First-principles data

At the r2SCAN level, an O atom (neighbours Ga at 1.91 Å (which has 4 O), In at 2.10 Å (5 O), In at 2.17 Å (6 O), Zn at 2.19 Å (5 O); 2.64 Å from the defect) at an O vacancy holding one H (charge -1; as H on metal; the missing O was bonded to 1 In, 2 Ga and 1 Zn; nearest metals Ga at 1.6 Å, Ga at 1.8 Å, Zn at 2.5 Å, In at 2.8 Å and Ga at 3.3 Å) in amorphous 2:3:1 indium-gallium-zinc oxide (remark: such values missed their lab check; a learned potential made the glass; metals trap two of the electrons, and in HSE06 such forms are almost never as stable as charge +1) shows a C_Q (e²qQ/h) of ¹⁷O of 3.06 MHz and an EFG asymmetry parameter η of 0.42.
At the HSE06 on r2SCAN geometries level, an O atom (bonded to 3 In; 3.65 Å from the defect) at an O vacancy (charge +2; the missing O was bonded to 2 In, 1 Ga and 1 Zn; nearest metals Zn at 2.3 Å, In at 2.5 Å, In at 2.7 Å, Ga at 2.9 Å and In at 3.1 Å) in amorphous 3:1:1 indium-gallium-zinc oxide (remark: such values missed their lab check; a learned potential made the glass) shows a C_Q (e²qQ/h) of ¹⁷O of 4.90 MHz.
At the LAK on r2SCAN geometries level, an O atom (bonded to 3 In and 1 Ga; 2.86 Å from the defect) at an O vacancy holding one H (charge +1; as H on metal; the missing O was bonded to 4 In; nearest metals In at 2.2 Å, In at 2.4 Å, In at 2.6 Å, In at 2.7 Å and Ga at 2.9 Å) in amorphous In-Ga oxide (In:Ga = 3:1) (remark: such values missed their lab check; a learned potential made the glass) shows a C_Q (e²qQ/h) of ¹⁷O of 3.26 MHz.
At the HSE06 on r2SCAN geometries level, an O atom (bonded to 2 Ga and 1 Zn; 3.57 Å from the defect) at interstitial H (charge -1; as a hydroxyl; nearest metals Zn at 2.2 Å, Zn at 2.3 Å, Ga at 2.4 Å, Ga at 2.5 Å and Zn at 2.6 Å) in a-GaZnO (Ga:Zn = 1:1) (remark: such values missed their lab check; a learned potential made the glass; metals trap two of the electrons; includes a lasting rearrangement of the glass) shows a C_Q (e²qQ/h) of ¹⁷O of 5.72 MHz.